First-principles data

r2SCAN meta-GGA predicts that intermetallic La2Co3Ru (Cm, monoclinic) has a Co–Co nearest-neighbor distance of 2.49 Å, a shortest Co–Ru bond length of 2.58 Å and a shortest La–Co bond length of 2.97 Å. r²SCAN+rVV10 gives InGeAsS (P3m1, trigonal) a shortest Ge–As bond length of 2.47 Å and a shortest In–S bond length of 2.51 Å. r²SCAN+rVV10 predicts that KGdSiSe4 (P21) has a shortest Si–Se bond length of 2.24 Å, a shortest Gd–Se bond length of 2.92 Å and a shortest K–Se bond length of 3.29 Å. r2SCAN meta-GGA gives ErCuSb2 (P4/nmm) a shortest Cu–Sb bond length of 2.65 Å, a Sb–Sb nearest-neighbor distance of 3.00 Å and a shortest Er–Sb bond length of 3.13 Å. r2SCAN meta-GGA gives ordered In2.5Ga0.5Sn (Pbam, orthorhombic) a shortest Ga–Sn bond length of 3.04 Å, a shortest In–Ga bond length of 3.05 Å, an In–In nearest-neighbor distance of 3.29 Å and a shortest In–Sn bond length of 3.32 Å. r²SCAN+rVV10 gives C14H12Fe2N2O6 (P2_1/c, monoclinic) a shortest H–C bond length of 1.08 Å, a shortest C–O bond length of 1.15 Å, a shortest N–C bond length of 1.29 Å and a shortest Fe–C bond length of 1.75 Å. r²SCAN+rVV10 predicts that KNaPaBr6 (P-31c) has a shortest Pa–Br bond length of 2.81 Å, a shortest Na–Br bond length of 2.93 Å and a shortest K–Br bond length of 3.23 Å. r²SCAN+rVV10 gives thallium yttrium uranium telluride (Tl3YU2Te6) (C2/m, monoclinic) a shortest Y–Te bond length of 3.10 Å, a shortest U–Te bond length of 3.16 Å and a shortest Tl–Te bond length of 3.43 Å. r²SCAN+rVV10 predicts that zinc beryllium telluride (ZnBeTe2) (R3m, rhombohedral) has a shortest Be–Te bond length of 2.44 Å and a shortest Zn–Te bond length of 2.59 Å. r2SCAN meta-GGA predicts that intermetallic Hf2IrAl3 (R-3m, rhombohedral) has a shortest Ir–Al bond length of 2.59 Å and a shortest Hf–Al bond length of 3.00 Å. r²SCAN+rVV10 predicts that PbBaSiS4 (P2_1/m, monoclinic) has a shortest Si–S bond length of 2.11 Å, a shortest Pb–S bond length of 2.88 Å and a shortest Ba–S bond length of 3.18 Å. r²SCAN+rVV10 predicts that BaB2Te2S6 (P-1, triclinic) has a shortest B–S bond length of 1.76 Å, a shortest Te–S bond length of 2.43 Å and a shortest Ba–S bond length of 3.17 Å. r2SCAN meta-GGA predicts that Ag9Si2O8(NO3) (P1) has a shortest N–O bond length of 1.26 Å, a shortest Si–O bond length of 1.63 Å and a shortest Ag–O bond length of 2.11 Å. r²SCAN+rVV10 gives TaNa3SeS3 (R3m, rhombohedral) a shortest Ta–S bond length of 2.28 Å, a shortest Ta–Se bond length of 2.41 Å and a shortest Na–S bond length of 2.79 Å. r2SCAN meta-GGA predicts that rubidium neptunium oxide (Rb4NpO5) (I4, tetragonal) has a shortest Np–O bond length of 2.00 Å and a shortest Rb–O bond length of 2.79 Å. r²SCAN+rVV10 predicts that CsAuAl2Br8 (R-3) has a shortest Al–Br bond length of 2.31 Å, a shortest Au–Br bond length of 2.86 Å and a shortest Cs–Br bond length of 3.82 Å. r2SCAN meta-GGA predicts that calcium zirconium sulfide (CaZr4S8) (C2/m, monoclinic) has a shortest Zr–S bond length of 2.53 Å and a shortest Ca–S bond length of 2.84 Å. r2SCAN meta-GGA predicts that Sc4AsP3 (Cmmm) has a shortest Sc–P bond length of 2.65 Å and a shortest Sc–As bond length of 2.70 Å. r2SCAN meta-GGA gives Hf2Rh2Al (Immm) a shortest Rh–Al bond length of 2.52 Å and a shortest Hf–Rh bond length of 2.71 Å. r2SCAN meta-GGA gives intermetallic SrIrIn3 (Imma, orthorhombic) a shortest Ir–In bond length of 2.59 Å and a shortest Sr–In bond length of 3.55 Å. r2SCAN meta-GGA predicts that barium palladium gallium germanide (Ba2PdGa3Ge4) (P-4m2, tetragonal) has a shortest Ga–Ge bond length of 2.62 Å, a shortest Pd–Ge bond length of 2.64 Å and a shortest Ba–Pd bond length of 3.46 Å. r²SCAN+U predicts that calcium chromium fluoride (Ca2CrF6) (P4_2/mnm, tetragonal) has a shortest Cr–F bond length of 2.01 Å and a shortest Ca–F bond length of 2.20 Å. r2SCAN meta-GGA gives ordered Mg2RhGa0.5Al0.5 (P-6m2, hexagonal) a shortest Rh–Al bond length of 2.50 Å, a shortest Rh–Ga bond length of 2.50 Å, a Mg–Mg nearest-neighbor distance of 2.87 Å and a shortest Mg–Rh bond length of 2.87 Å. r²SCAN+rVV10 predicts that potassium silver bromide (K4AgBr5) (I4, tetragonal) has a shortest Ag–Br bond length of 2.83 Å and a shortest K–Br bond length of 3.14 Å.